DFT results

Within MACE-MPA-0 (machine-learned potential), Mn2CrB6 (P6/mmm, No. 191) is found to have a Voigt–Reuss–Hill shear modulus of 190.2 GPa, a VRH-averaged elastic modulus E of 450.4 GPa, an elastic stiffness coefficient c11 of 578.3 GPa, an elastic stiffness coefficient c12 of 151.1 GPa, an elastic stiffness coefficient c13 of 104.6 GPa and an elastic stiffness coefficient c33 of 342.2 GPa.
Within EAM (force field), Fe2CoPt (P-6m2) is found to have a Voigt–Reuss–Hill shear modulus of 40.00 GPa, a VRH-averaged elastic modulus E of 111.0 GPa, an elastic stiffness coefficient c11 of 227.1 GPa, an elastic stiffness coefficient c12 of 172.7 GPa, an elastic stiffness coefficient c13 of 104.1 GPa and an elastic stiffness coefficient c33 of 273.2 GPa.
Within PET-MAD-S 1.6 (machine-learned potential), SrCa2MoN4 (Pmn21, No. 31) is found to have a Voigt–Reuss–Hill shear modulus of 27.01 GPa, a VRH-averaged elastic modulus E of 72.78 GPa, a Voigt-Reuss-Hill Poisson ratio ν_VRH of 0.347, a v_L (polycrystal) of 5.508 km/s, a v_t (polycrystal) of 2.663 km/s and a Debye temperature derived from elastic moduli of 343.7 K.
Nb3W2Mo4 (P-3m1) was studied in r2SCAN, where its Voigt–Reuss–Hill shear modulus equals 110.1 GPa, its VRH-averaged elastic modulus E equals 288.4 GPa, its elastic stiffness coefficient c11 equals 394.4 GPa, its elastic stiffness coefficient c12 equals 169.9 GPa, its elastic stiffness coefficient c13 equals 196.5 GPa and its elastic stiffness coefficient c33 equals 354.6 GPa.
InGa5Te3Se3 (Cm) was studied in PET-OMat-S+D3(BJ) (machine-learned potential), where its Voigt–Reuss–Hill shear modulus equals 15.64 GPa, its VRH-averaged elastic modulus E equals 38.90 GPa and its Voigt-Reuss-Hill Poisson ratio ν_VRH equals 0.243.
Sn2PbCdSe4 (Cmmm, No. 65) was studied in r2SCAN, where its Voigt–Reuss–Hill shear modulus equals 25.69 GPa, its VRH-averaged elastic modulus E equals 66.90 GPa, its Voigt-Reuss-Hill Poisson ratio ν_VRH equals 0.302, its v_L (polycrystal) equals 3.650 km/s, its v_t (polycrystal) equals 1.945 km/s and its Debye temperature derived from elastic moduli equals 216.5 K.
Cd7HgSe7Te (P3m1) was studied in PET-OMat-S (machine-learned potential), where its Voigt–Reuss–Hill shear modulus equals 15.01 GPa, its VRH-averaged elastic modulus E equals 40.22 GPa, its elastic stiffness coefficient c11 equals 62.53 GPa, its elastic stiffness coefficient c12 equals 34.01 GPa, its elastic stiffness coefficient c13 equals 28.09 GPa and its elastic stiffness coefficient c33 equals 71.67 GPa.
Within MACE-MPA-0 (machine-learned potential), GeSi3 (P-4m2) is found to have a Voigt–Reuss–Hill shear modulus of 45.68 GPa, a VRH-averaged elastic modulus E of 115.1 GPa, an elastic stiffness coefficient c11 of 150.8 GPa, an elastic stiffness coefficient c12 of 28.00 GPa, an elastic stiffness coefficient c13 of 59.94 GPa and an elastic stiffness coefficient c33 of 122.3 GPa.
Mg4Ag3Ge (R-3m) was studied in PET-MAD-S 1.6 (machine-learned potential), where its Voigt–Reuss–Hill shear modulus equals 22.55 GPa, its VRH-averaged elastic modulus E equals 60.52 GPa, its elastic stiffness coefficient c11 equals 112.5 GPa, its elastic stiffness coefficient c12 equals 47.93 GPa, its elastic stiffness coefficient c13 equals 32.54 GPa and its elastic stiffness coefficient c33 equals 123.5 GPa.
Within PET-MAD-S 1.6 (machine-learned potential), In2PAs (P4/mmm, No. 123) is found to have a Voigt–Reuss–Hill shear modulus of 39.35 GPa, a VRH-averaged elastic modulus E of 99.44 GPa, an elastic stiffness coefficient c11 of 118.3 GPa, an elastic stiffness coefficient c12 of 58.76 GPa, an elastic stiffness coefficient c13 of 32.32 GPa and an elastic stiffness coefficient c33 of 146.9 GPa.
BaAg2GeS4 (I222, No. 23) was studied in PBEsol, where its Voigt–Reuss–Hill shear modulus equals 17.86 GPa, its VRH-averaged elastic modulus E equals 47.38 GPa, its Voigt-Reuss-Hill Poisson ratio ν_VRH equals 0.327, its v_L (polycrystal) equals 3.712 km/s and its v_t (polycrystal) equals 1.883 km/s.
Within PET-OMat-S (machine-learned potential), Y2Al3Si2 (C2/m, No. 12) is found to have a Voigt–Reuss–Hill shear modulus of 61.32 GPa, a VRH-averaged elastic modulus E of 147.1 GPa, a Voigt-Reuss-Hill Poisson ratio ν_VRH of 0.199, a v_L (polycrystal) of 6.473 km/s, a v_t (polycrystal) of 3.966 km/s and a Debye temperature derived from elastic moduli of 487.1 K.